Y2MgS4 (Cmc21): calculated and measured properties

Density. Measurements give 3.63 g/cm³ (MnY2S4 type, X-ray). Calculations give 3.64 g/cm³ with HSE and 3.62 g/cm³ with r²SCAN.